formula & symmetry & method & polycrystalline shear modulus in the Voigt-Reuss-Hill approximation [GPa] & Young's modulus (Voigt–Reuss–Hill average) [GPa] & elastic constant C11 [GPa] & elastic constant C12 [GPa] & elastic constant C13 [GPa] & elastic constant C33 [GPa] \\
\hline
BiAuPdSn & P3m1 & PET-MAD-S 1.6 (machine-learned potential) & 13.92 & 39.38 & 88.05 & 68.64 & 65.74 & 122.7 \\